First-principles data

Formula	Space group	Theory	Average bond length from Sr to its 12 closest atoms [Å]	Average bond length from Ca to its 12 closest atoms [Å]
SrCaLa2Pd4As4	C2/m	r2SCAN meta-GGA	3.276	3.257